Formula & Space group & Method & Result \\
\hline
Y$_6$SbS$_5$ & C2/m & r²SCAN & unscreened plasma energy of the conduction electrons 3.94 eV; unscreened plasma energy (minimum over polarisation directions) 3.55 eV; lowest plasmon energy 2.32 eV; transparency bandwidth above the plasmon resonance 0.00 eV; −Re(ε)/Im(ε) at a wavelength of 633 nm 1.3; α$_s$ (opaque sample) 40 % \\
CuRhCa & Imma & r²SCAN & unscreened plasma energy of the conduction electrons 3.77 eV; unscreened plasma energy (minimum over polarisation directions) 3.16 eV; lowest plasmon energy 8.18 eV; −Re(ε)/Im(ε) at a wavelength of 633 nm 0.19; α$_s$ (opaque sample) 38 %; luminous transmittance of a 10 nm thick film 24 % \\
Ga$_2$AuIrSr & P4/nmm & r²SCAN & unscreened plasma energy of the conduction electrons 4.70 eV; unscreened plasma energy (minimum over polarisation directions) 3.82 eV; lowest plasmon energy 12.33 eV; −Re(ε)/Im(ε) at a wavelength of 633 nm 0.43; α$_s$ (opaque sample) 33 %; luminous transmittance of a 10 nm thick film 25 % \\
CaRhGaGe2 & I-4m2 & r²SCAN & unscreened plasma energy of the conduction electrons 3.97 eV; unscreened plasma energy (minimum over polarisation directions) 3.20 eV; lowest plasmon energy 15.31 eV; α$_s$ (opaque sample) 46 %; luminous transmittance of a 10 nm thick film 26 %; bandwidth of hyperbolic dispersion 0.00 eV \\
Cu$_2$Pd$_2$Mg & C2/m & r²SCAN & unscreened plasma energy of the conduction electrons 6.59 eV; unscreened plasma energy (minimum over polarisation directions) 6.44 eV; −Re(ε)/Im(ε) at a wavelength of 633 nm 0.51; α$_s$ (opaque sample) 31 %; luminous transmittance of a 10 nm thick film 32 %; bandwidth of hyperbolic dispersion 0.00 eV \\
Sn$_5$Sc & Cmmm & r²SCAN & unscreened plasma energy of the conduction electrons 6.49 eV; unscreened plasma energy (minimum over polarisation directions) 5.89 eV; lowest plasmon energy 13.74 eV; −Re(ε)/Im(ε) at a wavelength of 633 nm 0.75; α$_s$ (opaque sample) 22 %; luminous transmittance of a 10 nm thick film 14 % \\
AlInBa & Pnma & r²SCAN & unscreened plasma energy of the conduction electrons 1.91 eV; unscreened plasma energy (minimum over polarisation directions) 1.49 eV; lowest plasmon energy 10.76 eV; α$_s$ (opaque sample) 43 %; luminous transmittance of a 10 nm thick film 16 %; bandwidth of hyperbolic dispersion 0.00 eV \\
InNi$_5$Sb & P4/mmm & r²SCAN & unscreened plasma energy of the conduction electrons 3.08 eV; unscreened plasma energy (minimum over polarisation directions) 2.70 eV; lowest plasmon energy 15.72 eV; −Re(ε)/Im(ε) at a wavelength of 633 nm 0.70; α$_s$ (opaque sample) 33 %; luminous transmittance of a 10 nm thick film 30 % \\
RuScY & I4mm & r²SCAN & unscreened plasma energy of the conduction electrons 2.97 eV; unscreened plasma energy (minimum over polarisation directions) 2.13 eV; lowest plasmon energy 12.18 eV; −Re(ε)/Im(ε) at a wavelength of 633 nm 0.02; α$_s$ (opaque sample) 46 %; luminous transmittance of a 10 nm thick film 30 % \\
Co$_3$SrSi$_7$ & R$\bar{3}$c & r²SCAN & unscreened plasma energy of the conduction electrons 2.52 eV; unscreened plasma energy (minimum over polarisation directions) 2.05 eV; lowest plasmon energy 17.82 eV; α$_s$ (opaque sample) 50 %; luminous transmittance of a 10 nm thick film 19 %; bandwidth of hyperbolic dispersion 0.00 eV \\
Y3Rh2Ir & P4/mmm & r²SCAN & unscreened plasma energy of the conduction electrons 3.93 eV; unscreened plasma energy (minimum over polarisation directions) 3.67 eV; lowest plasmon energy 10.60 eV; −Re(ε)/Im(ε) at a wavelength of 633 nm 0.68; α$_s$ (opaque sample) 38 %; luminous transmittance of a 10 nm thick film 47 % \\
Zn$_2$Ir$_3$Hf & Cmmm & r²SCAN & unscreened plasma energy of the conduction electrons 4.66 eV; unscreened plasma energy (minimum over polarisation directions) 4.36 eV; lowest plasmon energy 18.91 eV; α$_s$ (opaque sample) 47 %; luminous transmittance of a 10 nm thick film 25 %; bandwidth of hyperbolic dispersion 0.00 eV \\